Within HISS + transition-state theory with a kT/h prefactor, a Si dangling bond (backed by three Si, a centre of the Pb family) near the interface of SiO2 on Si(001) (model 3) (0.9 Å into the Si from interface 1, total charge 0, reaction: Si-H + H′2 → Si-H′ + HH′) (remark: one path at one site in one model; the same calculation in HSE06 missed its lab check) is found to have a log10 of the zero-point-energy-corrected forward reaction frequency in Hz (s⁻¹) at 125 °C of -21.9, a log10 of the zero-point-energy-corrected forward reaction frequency in Hz (s⁻¹) at 400 °C of -7.4, a zero-point-corrected log10 of the reverse reaction rate in s⁻¹ at 125 °C of -20.1 and a zero-point-corrected log10 of the reverse reaction rate in s⁻¹ at 400 °C of -6.4. V_O near the SiO₂/Si₀.₅Ge₀.₅(001) interface, Si₀.₅Ge₀.₅ strained to Si (5.7 Å into the amorphous SiO2 from interface 1, total charge 0, reaction: Si-Si + H2 → Si-H + H-Si) was studied in HSE06 + transition-state theory with a kT/h prefactor (remark: one path at one site in one model; the reactants have a lower arrangement; not checked against measurements), where its log10 of the zero-point-energy-corrected forward reaction frequency in Hz (s⁻¹) at 125 °C equals -8.3 and its log10 of the zero-point-energy-corrected forward reaction frequency in Hz (s⁻¹) at 400 °C equals 0.6. a dangling bond of N3≡Ga• type near the SiO₂ interface with both polar faces of GaN (0.7 Å into the GaN from interface 1, the Ga face, (0001), of GaN against SiO2, total charge 0, reaction: Ga• + H2S → Ga-SH + H) was studied in LC-ωPBE + transition-state theory with a kT/h prefactor (remark: one path at one site in one model; the dangling bond's spin starts on another atom; a route with other bond changes is lower; the released atom ends up bonded, not free; not checked against measurements), where its log10 of the zero-point-energy-corrected forward reaction frequency in Hz (s⁻¹) at 125 °C equals -9.3, its log10 of the zero-point-energy-corrected forward reaction frequency in Hz (s⁻¹) at 400 °C equals 0.0, its zero-point-corrected log10 of the reverse reaction rate in s⁻¹ at 125 °C equals -0.2 and its zero-point-corrected log10 of the reverse reaction rate in s⁻¹ at 400 °C equals 5.4. Within LC-ωPBE + transition-state theory with a kT/h prefactor, a Ge dangling bond (backed by three Ge) near the interface of GeO2 on Ge(001) (1.5 Å into the Ge from interface 2, total charge 0, reaction: Ge• + NH3 → Ge-NH2 + H) (remark: one path at one site in one model; the bonds that change differ from those named; the released atom ends up bonded, not free; an end point may not be fully relaxed; may include a change elsewhere in the stack; not checked against measurements) is found to have a log10 of the zero-point-energy-corrected forward reaction frequency in Hz (s⁻¹) at 125 °C of 3.4, a log10 of the zero-point-energy-corrected forward reaction frequency in Hz (s⁻¹) at 400 °C of 7.5, a zero-point-corrected log10 of the reverse reaction rate in s⁻¹ at 125 °C of -5.5 and a zero-point-corrected log10 of the reverse reaction rate in s⁻¹ at 400 °C of 2.3. Within HISS + transition-state theory with a kT/h prefactor, dangling bond on a silicon atom with two Si and one O nearest neighbors, in the vicinity of the HfO₂/Si(001) interface (0.4 Å into the Si from interface 1, the upper (001) face of Si against HfO2, total charge -1, reaction: Si-H + H in a bond of the channel → bare Si + H2) (remark: one path at one site in one model; the bonds that change differ from those named; the same calculation in HSE06 missed its lab check) is found to have a log10 of the zero-point-energy-corrected forward reaction frequency in Hz (s⁻¹) at 125 °C of -1.6, a log10 of the zero-point-energy-corrected forward reaction frequency in Hz (s⁻¹) at 400 °C of 4.6, a zero-point-corrected log10 of the reverse reaction rate in s⁻¹ at 125 °C of 6.1 and a zero-point-corrected log10 of the reverse reaction rate in s⁻¹ at 400 °C of 9.1.